{"compound": "δ′-NbN", "space_group": "P6_3/mmc", "system": "sulfur at an interstitial site (S_i)", "method": "r2SCAN meta-GGA", "single-atom sulfur binding energy in the host [eV]": -8.18, "relaxation volume of one S interstitial [Å³]": 21.4, "Δμ_tot of the cell upon incorporation of a single S atom [μB]": 0.00}
{"compound": "Pd48GeP15", "space_group": "Cm", "method": "r2SCAN meta-GGA", "calculated density [g cm⁻³]": 9.97, "E_hull (compound itself excluded from the hull) [meV/atom]": 1, "cohesive energy [eV per atom]": 4.43, "N(E_F) [per eV per atom]": 0.32}
{"compound": "ferrite (Fe)", "method": "r2SCAN meta-GGA", "bulk modulus K [GPa]": 177, "experiment": "bulk modulus = 170 GPa (α)"}
{"compound": "ordered ZnSe0.8S0.2", "space_group": "R3m", "method": "r2SCAN+rVV10", "magnetic moment [Bohr magnetons per atom]": 0.00}